DFT results

the InGaSb (25% In)–InAlSb (25% In) heterointerface on a (001) In₀.₁₂₅Al₀.₈₇₅Sb substrate was studied in HSE06 + spin-orbit coupling, where its electron barrier from the first layer into the second equals 0.767 eV, its hole barrier from the first layer into the second equals 0.318 eV, its theoretical first layer's gap equals 0.323 eV and its theoretical second layer's gap equals 1.41 eV.
Within r²SCAN+rVV10, tetragonal MgGeP₂(100) covered by rhombohedral RbHoO₂(0001), fit 2 is found to have a work of separation of 0.414 J/m², a shortest distance across of 3.50 Å and an interface dipole of -4.00 eV.
the interface between YAs and InGaAs₂(001) was studied in r²SCAN with HSE06 band edges (remark: this method failed a lab check: a barrier's change between two contacts on one III–V crystal; this method failed a lab check: a barrier's change between two nitrides or other such compounds on Si or Ge), where its electron barrier equals 0.100 eV and its hole barrier equals 0.419 eV.
Within r²SCAN+rVV10 with HSE06 band edges, the cubic Xe(110)/tetragonal CuGaS₂(110) interface is found to have a valence offset (film less substrate) of -2.01 eV and a conduction offset (film less substrate) of 2.77 eV.